Σ3 (110)/(114)[1-10] asymmetric tilt grain boundary in rock-salt TiN by r2SCAN -> shortest N–N interatomic distance 2.57 Å, shortest nitrogen-titanium distance 1.97 Å, shortest Ti–Ti interatomic distance 2.88 Å